Calculations on the etch step (*O)3SiF + PF3(g) → (*O)2SiF2 + *OPF2 (PF3 breaking the Si-O back bond) on amorphous SiO2 with 4.1 OH per nm² (at the Si that starts bonded to F at 1.58, O at 1.60, O at 1.61 and O at 1.63 Å, whose 1.63 Å bond breaks, 1.45 nm² cell) with r2SCAN+rVV10 (remark: one patch of a glass that a learned potential made; one site of one small amorphous model; the reference surface relaxed to a lower form; the surface is metastable, as it has a lower form; so low a frequency is only rough) yield a transition-state imaginary frequency ν‡ (lower limit) of 133 cm⁻¹.
With r2SCAN+rVV10, we obtain for the reaction SiF4(g) → SiF3* + F* (dissociative adsorption) at the two atoms of one dimer (bare Si and bare Si) on otherwise saturated Cl/Si(001)-(2×1) surface (A<sub>cell</sub> = 2.36 nm²) (remark: so low a frequency is only rough) a transition-state ν<sub>imag</sub> (lower bound) of 108 cm⁻¹.
With r2SCAN+rVV10, we obtain for the etch step (*Ge)3GeCl + H2O(g) + H2O(g) → (*Ge)3Ge(OH) + HCl(g) + H2O(g) (H2O replacing Cl, with a second H2O as the proton's relay) on Cl-terminated Ge(111) (one Cl per surface Ge atom) (A<sub>cell</sub> = 1.25 nm²) (remark: so low a frequency is only rough) a transition-state imaginary frequency ν‡ (lower limit) of 57 cm⁻¹.